Within r2SCAN+rVV10, a top Hf atom (originally bonded to 6 O) carrying 4 OiPr (the surface has 4 H on its O atoms) on HfO2(-111) (monoclinic phase, bare surface) (1.31 nm² cell) (remark: crowded by its periodic images) is found to have a Bader charge of the Hf atom of 2.70 e, a total Bader charge of the ligands of -2.75 e, an outward displacement of the Hf atom of 1.90 Å, a length of the Hf atom's shortest bond to the surface of 1.98 Å and a number of the Hf atom's remaining bonds to the surface of 2.

A top Hf atom (originally bonded to 6 F) carrying 4 I (the surface has 4 F fewer) on (100) facet of HfF4 (1.52 nm² cell) was studied in r2SCAN+rVV10, where its Bader charge of the Hf atom equals 2.27 e, its total Bader charge of the ligands equals -2.01 e, its outward displacement of the Hf atom equals 1.53 Å, its length of the Hf atom's shortest bond to the surface equals 2.09 Å and its number of the Hf atom's remaining bonds to the surface equals 2.

Within r2SCAN+rVV10, a top Hf atom (originally bonded to already come out onto the surface, 6.3 Å from its site, and has 6 F) carrying 1 py (py = pyridine) on fluorinated m-HfO2(-111) with 18.3 F/nm² (in a rebuilt form of the surface, 1.31 nm² cell) (remark: the surface has many rebuilt forms, and lower ones may exist; the surface is metastable, as it has a lower form) is found to have a Bader charge of the Hf atom of 2.83 e, a total Bader charge of the ligands of 0.19 e, an outward displacement of the Hf atom of -1.00 Å, a length of the Hf atom's shortest bond to the surface of 2.06 Å and a number of the Hf atom's remaining bonds to the surface of 4.